First-principles data

ordered Be2PdSe2.5S0.5 (P-4m2), (116) slab | DFT-r2SCAN | γ_surf: 0.6 J m-2
half-Heusler CoTiAs | DFT-r2SCAN | magnetic moment per atom: 0.0 μB per atom
ordered CuAlTe1.5Se0.5 (C2) | r²SCAN+rVV10 | magnetic moment per atom: 0.0 μB per atom
Bi2Ca11O11 (C2/m) | r²SCAN, from the optical spectrum | plasma frequency of the Drude term: 3.85 eV
Ga4Mg2Li (I4/mmm), (110) slab | DFT-r2SCAN | vacuum work function: 3.8 eV
Hf4MnS8 (F-43m), wavelength: 555, thickness: 200 | r²SCAN+rVV10 | minimum ħω_p over polarizations: 2.64 eV | second-largest principal plasma energy ħω_p as a fraction of the largest: 1 | R(555 nm): 21 % | plasmonic quality factor −ε_1/ε_2 at 555 nm: 0.00 | CIE L*: 53 | color coordinate a*: -1
phosphorus oxynitride (PON) (Cc), (001) slab | DFT-r2SCAN | γ_surf: 1.4 J m-2
MgLi2B4 (R-3m) | DFT-r2SCAN | bulk elastic modulus: 54 GPa
SnHg2Ag3CsAs4Te2Se10 (P1) | DFT-HSE06 | theoretical band gap: 1.3 eV
InZnCsTe3 (C2/c) | DFT-r2SCAN | bulk elastic modulus: 22 GPa
HgCsSb (Cmcm) | r²SCAN+rVV10 | mean atomic volume: 44 Å³ per atom
Mo2Y5O12 (C2) | Meep, on r²SCAN+U with the gap of HSE06 | 248 nm extinction ratio as a wire-grid polarizer: 9.1 dB | wire-grid transmittance T at λ = 248 nm: 68 %
ordered Cs0.5Rb0.5Bi (P2_12_12_1), temperature: 300 | DFT-HSE06 | highest principal lattice thermal conductivity at room temperature from the Peierls–Boltzmann equation with the HSE06 hybrid functional: 0.28 W/m-K | average lattice thermal conductivity without isotope scattering at room temperature from the Boltzmann transport equation using HSE06: 0.19 W/m-K | 4-phonon scattering normalised by total scattering for heat-transporting modes at room temperature (phonon Boltzmann equation, HSE06 hybrid DFT): 18.1 % | mean free path above which phonons carry half of the heat at room temperature (Boltzmann transport, HSE06): 6.7 nm | κ_L along a at room temperature (HSE06, BTE): 0.14 W/m-K | b-axis lattice thermal conductivity at room temperature (HSE06, phonon BTE): 0.28 W/m-K
CdCu2GeSeS3 (Cm), (010) slab | DFT-r2SCAN | γ_surf: 0.6 J m-2
barium metaniobate (BaNb2O6) (Pbcn), temperature: 300 | DFT-HSE06 | κ_L along c at room temperature (HSE06, phonon BTE): 2.93 W/m-K
ZrSn2O6 (C2/m) | DFT-r2SCAN | mass per unit volume: 5.97 g/cm³ | formation energy ΔE_cp relative to the most competing phases: 97 meV/atom | cohesion energy: 5.65 eV per atom